## amorphous HfO2 with 6.7 OH per nm², reaction O-H* + Hf(NO3)4 → O-Hf(NO3)3* + HNO3 at a full inhibitor layer of (dimethylamino)trimethylsilane (bound by SiMe3(NMe2) + H* → SiC3H9* + C2H7N; 2.5 per nm²), less one molecule per cell,, 1.19 nm² cell
ωB97M-V//r²SCAN+rVV10 results
remark: not checked against measurements; one patch of a glass that a learned potential made
E(separated products) − E(separated reactants): -1.41 eV